First-principles data

* MoSSe (space group C2/m), 2D sheet, number of layers: 2: PBE+D3(BJ) (remark: doubtful) electron effective mass m* 0.74 m0
* half-Heusler ZnLiAs (space group F-43m): PBE electron effective mass m* 0.04 m0
* Ba3ZrTiSnO9 (space group Amm2): PBE (remark: doubtful) electron effective mass m* 1.91 m0
* SnGeSSe (space group Pmc21), 2D sheet, number of layers: 2: GLLB-SC electron effective mass m* 0.50 m0
* BN (space group P-6m2): LDA electron effective mass m* 0.84 m0
* SnSiO4 (space group I41md): r2SCAN electron effective mass m* 0.30 m0
* GeTiO3 (space group R-3), 2D sheet, number of layers: 2: GLLB-SC electron effective mass m* 8.44 m0
* VNbBi2O8 (space group I-4m2): LAK (remark: doubtful) electron effective mass m* 2.54 m0
* Zn3CdMg2S3Se3 (space group P31m): r2SCAN+rVV10 electron effective mass m* 0.19 m0
* As4P3Br3 (space group Cm): PBEsol+D3 electron effective mass m* 0.27 m0
* Hf3S5Se (space group R3), sheet, 1 layer: PBE+D3(BJ) electron effective mass m* 0.40 m0
* GaAlSc2O6 (space group R3): PBE electron effective mass m* 0.61 m0